According to r²SCAN, HfAgIn₂ in P4/mmm has an electrons per atom (filled shells, In 5p) of 2.3 and a band centre from the Fermi level (filled shells, In 5p) of -3.57 eV.
At the r²SCAN level, NaBaAgGeS₄ in I4̄ shows an electrons per atom (filled shells, Ge 4p) of 2.2, an electrons per atom (filled shells, S 3p) of 5.0 and a band centre from the valence band top (filled shells, S 3p) of -2.71 eV.
According to r²SCAN, Cr4GeSiC2 in P-6m2 has an electrons per atom (filled shells, Cr 3d) of 5.1, a band centre from the Fermi level (filled shells, Cr 3d) of -2.71 eV, an electrons per atom (filled shells, Ge 4s) of 1.4, a band centre from the Fermi level (filled shells, Ge 4s) of -9.10 eV, an electrons per atom (filled shells, Ge 4p) of 2.8 and a band centre from the Fermi level (filled shells, Ge 4p) of -4.03 eV.
According to r²SCAN, ZrFeSi₂ in Pnma has an electrons per atom (filled shells, Zr 4d) of 3.3, a band centre from the Fermi level (filled shells, Zr 4d) of -2.90 eV, an electrons per atom (filled shells, Fe 3d) of 7.1, a band centre from the Fermi level (filled shells, Fe 3d) of -1.82 eV, an electrons per atom (filled shells, Si 3p) of 2.8 and a band centre from the Fermi level (filled shells, Si 3p) of -4.06 eV.
At the r²SCAN level, Mg4SnS6 in Cc shows an electrons per atom (filled shells, Sn 5s) of 1.1, a band centre from the valence band top (filled shells, Sn 5s) of -8.24 eV, an electrons per atom (filled shells, Sn 5p) of 2.1, an electrons per atom (filled shells, S 3p) of 5.1 and a band centre from the valence band top (filled shells, S 3p) of -1.77 eV.
At the r²SCAN level, Ti₃Ni₂Pt₂As₄ in Pm shows an electrons per atom (filled shells, Ti 3d) of 2.9, a band centre from the Fermi level (filled shells, Ti 3d) of -2.43 eV, an electrons per atom (filled shells, Ni 3d) of 8.8, a band centre from the Fermi level (filled shells, Ni 3d) of -2.52 eV, an electrons per atom (filled shells, Pt 5d) of 8.8 and a band centre from the Fermi level (filled shells, Pt 5d) of -4.21 eV.
At the r²SCAN level, Y₂Ir₅SnSi₂ in P4/mbm shows an electrons per atom (filled shells, Y 4d) of 2.1, a band centre from the Fermi level (filled shells, Y 4d) of -3.54 eV, an electrons per atom (filled shells, Ir 5d) of 8.1, a band centre from the Fermi level (filled shells, Ir 5d) of -3.32 eV, an electrons per atom (filled shells, Sn 5s) of 1.4 and a band centre from the Fermi level (filled shells, Sn 5s) of -8.50 eV.
According to r²SCAN, BiAmO₃ in C2/m has an electrons per atom (filled shells, Bi 6s) of 1.6, a band centre from the valence band top (filled shells, Bi 6s) of -10.32 eV, an electrons per atom (filled shells, Bi 6p) of 1.5, a band centre from the valence band top (filled shells, Bi 6p) of -5.35 eV, an electrons per atom (filled shells, Am 6d) of 1.1 and a band centre from the valence band top (filled shells, Am 6d) of -4.72 eV.
At the r²SCAN+rVV10 level, InSnAsSe in P3m1 shows an electrons per atom (filled shells, In 5s) of 1.1, a band centre from the valence band top (filled shells, In 5s) of -6.31 eV, an electrons per atom (filled shells, In 5p) of 1.6, an electrons per atom (filled shells, Sn 5s) of 1.3, a band centre from the valence band top (filled shells, Sn 5s) of -7.98 eV and an electrons per atom (filled shells, Sn 5p) of 2.4.
According to r²SCAN+rVV10, Sr₃Ce₂UP₆ in C2/m has an electrons per atom (filled shells, Ce 5d) of 2.1, an electrons per atom (filled shells, Ce 4f) of 1.0, a band centre from the Fermi level (filled shells, Ce 4f) of -0.62 eV, an electrons per atom (filled shells, U 6d) of 2.8, an electrons per atom (filled shells, U 5f) of 2.7 and a band centre from the Fermi level (filled shells, U 5f) of -1.01 eV.
At the r²SCAN level, AcSbF₈ in P2₁/m shows an electrons per atom (filled shells, Sb 5p) of 0.8, a band centre from the valence band top (filled shells, Sb 5p) of -4.85 eV, an electrons per atom (filled shells, F 2p) of 5.6 and a band centre from the valence band top (filled shells, F 2p) of -2.22 eV.
At the r²SCAN level, La₆Mg₂₃P in Fm3̄m shows an electrons per atom (filled shells, La 5d) of 2.8, a band centre from the Fermi level (filled shells, La 5d) of -1.34 eV, an electrons per atom (filled shells, La 4f) of 0.1, a band centre from the Fermi level (filled shells, La 4f) of -1.12 eV, an electrons per atom (filled shells, P 3p) of 3.7 and a band centre from the Fermi level (filled shells, P 3p) of -2.63 eV.
According to r²SCAN, TaPd₇ in I4/mmm has an electrons per atom (filled shells, Ta 5d) of 3.6, a band centre from the Fermi level (filled shells, Ta 5d) of -3.71 eV, an electrons per atom (filled shells, Pd 4d) of 9.3 and a band centre from the Fermi level (filled shells, Pd 4d) of -3.00 eV.
At the r²SCAN+rVV10 level, C₁₈H₂₆K₂N₂O₄S₄ in P1̄ shows an electrons per atom (filled shells, K 3p) of 6.0, a band centre from the valence band top (filled shells, K 3p) of -12.63 eV, an electrons per atom (filled shells, C 2p) of 2.8, a band centre from the valence band top (filled shells, C 2p) of -5.62 eV, an electrons per atom (filled shells, O 2p) of 5.0 and a band centre from the valence band top (filled shells, O 2p) of -4.90 eV.
At the r²SCAN+U level, CuMn2(PO4)3 in P-1 shows an electrons per atom (filled shells, O 2p) of 5.0 and a band centre from the valence band top (filled shells, O 2p) of -3.51 eV.
According to r²SCAN, SrZnPoO₅ in C2/c has an electrons per atom (filled shells, Zn 3d) of 9.9, a band centre from the valence band top (filled shells, Zn 3d) of -4.06 eV, an electrons per atom (filled shells, Po 6p) of 1.3, a band centre from the valence band top (filled shells, Po 6p) of -4.63 eV, an electrons per atom (filled shells, O 2p) of 5.1 and a band centre from the valence band top (filled shells, O 2p) of -1.87 eV.